{"formula": "ordered Ba0.5Sr0.5Te", "sg": "R3m", "case": "Ba_Sr[0], 28 atoms per supercell, pure elements as reference", "xc": "PBEsol", "formation energy E_f [eV]": -0.02}